Within GGA-PBEsol, AlGaO<sub>8</sub>Sc<sub>2</sub>Si in No. 8 (under biaxial strain of +2% in the (010) plane) is found to have a conduction-band effective mass of 0.92 m₀. MgPb<sub>2</sub>S<sub>3</sub> in No. 31 was studied in HSE06@PBE, where its computed lowest direct bandgap equals 1.396 eV. Within GGA-PBE, MoPt<sub>2</sub> in No. 71 (+1.5% shear, axes [001] and [010]) is found to have a near-Fermi-level density of states (DOS, window half-width ≈ 0.2 eV) of 0.595 states/eV per atom and an avg. Fermi velocity v<sub>F</sub> of 5.423 10⁵ m/s. Within PBE0@PBE, CdMgSSe in No. 25 is found to have a computed lowest direct bandgap of 3.141 eV. Within PET-OMat-S (machine-learned potential), Ag<sub>2</sub>CdGeSe<sub>4</sub> in No. 5 is found to have a cell volume per atom of 27 Å^3/atom. hexagonal cadmium monosulfide was studied in GGA-PBE (remark: doubtful), where its static dielectric constant equals 10. In the lab, CdS (P63mc) shows a static permittivity of 9.4. CNTaV in No. 174 was studied in PET-OMat-S (machine-learned potential), where its elastic stiffness coefficient c<sub>44</sub> equals 138.0 GPa, its ν (Hill average) equals 0.296, its v<sub>L</sub> (polycrystal) equals 6.746 km/s, its transverse wave speed c<sub>T</sub> in a polycrystalline solid equals 3.632 km/s and its Debye temperature derived from elastic moduli equals 546.8 K. AlGaInN<sub>3</sub> in No. 156 (+2.4% strain applied along the [0001] axis) was studied in GGA-PBEsol, where its average transverse strain equals -0.489 %. Within DFT-LDA, a freestanding sheet of SbSc<sub>3</sub>Se<sub>6</sub> (remark: doubtful) is found to have an electron affinity of 5.3 eV. Within GGA-PBE, BGaP<sub>2</sub> in No. 160 (remark: doubtful) is found to have a one-third of the trace of the high-frequency dielectric tensor of 10.52 and a direction-averaged n(0) of 3.243. CdO<sub>2</sub>Zn in No. 156 (under biaxial strain of -1.5% in the (0001) plane) was studied in PBE+D3(BJ), where its cell volume per atom equals 14 Å^3/atom. Within GGA-PBEsol, Co<sub>3</sub>GeHfSi<sub>3</sub>Ti in No. 6 is found to have a computed band gap of 0.0 eV. ClI<sub>2</sub>K<sub>3</sub> in No. 164 was studied in GGA-PBEsol, where its computed lowest direct bandgap equals 3.783 eV. AlMg in No. 123 was studied in MACE-MPA-0 (machine-learned potential), where its cell volume per atom equals 19 Å^3/atom. Mo<sub>4</sub>S<sub>4</sub>Se<sub>3</sub>Te in No. 156 (under biaxial strain of +1.5% in the (0001) plane) was studied in GFN1-xTB (tight binding) (remark: doubtful: it relaxed to a cell whose proportions differ from the given one's by over 8%), where its E<sub>strained</sub> − E<sub>unstrained</sub> equals 4.168 meV atom⁻¹ and its average in-plane stress (tensile positive) equals 2.277 GPa. Al<sub>4</sub>S<sub>3</sub>Se in No. 164 (P-3m1-type order, 17% pairs of dissimilar atoms) was studied in PBEsol0 (remark: doubtful: it includes the strain energy of another functional's geometry), where its total energy with respect to the P3m1-ordered phase equals 0.031 meV atom⁻¹. Within DFT-LDA, PbSSnTe in No. 25 (under biaxial strain of +0.5% in the (001) plane) is found to have an a-axis lattice constant of 4.282 Å, a b-axis length of 6.099 Å, a c-axis length of 4.490 Å, a mass density of 6.876 g/cm^3, an average nearest-neighbour interatomic distance of 2.894 Å and a smallest first-neighbour distance of sulfur of 2.724 Å. Sr4Mn6WO16 in I-4m2 was studied in PBE+U, where its maximum spin magnetic moment on a single atom equals 3.910 μB. Within GGA-PBE, ZrSi3O8 in P3m1 is found to have a direction-averaged hole mass m<sub>h</sub> (harmonic mean) of 1.682 m₀. Within r²SCAN, AsCoCuO<sub>4</sub> in No. 63 is found to have a magnetic moment per atom of 0.0 μB per atom. Within GGA-PBEsol, AlCl6InNa2 in #123 is found to have a near-Fermi-level density of states (DOS, window half-width ≈ 0.2 eV) of 0.151 states/eV per atom. HfSSe in No. 156 was studied in PBE+D3(BJ), where its cell volume per atom equals 23 Å^3/atom. AgBi<sub>2</sub>BrS<sub>3</sub> in No. 11 (+1.2% strain applied along the [100] axis) was studied in GGA-PBEsol, where its a-axis lattice constant equals 7.798 Å, its b-axis length equals 3.970 Å, its c-axis length equals 10.81 Å, its mass density equals 7.122 g/cm^3, its average nearest-neighbour interatomic distance equals 2.709 Å and its smallest first-neighbour distance of bismuth equals 2.595 Å. Bi<sub>4</sub>GeTe<sub>7</sub> in No. 164 ((0001) biaxial strain, ε<sub>∥</sub> = +1%, ε<sub>⊥</sub> = 0) was studied in GFN1-xTB (tight binding), where its E<sub>strained</sub> − E<sub>unstrained</sub> equals 2.062 meV atom⁻¹ and its average in-plane stress (tensile positive) equals 1.102 GPa.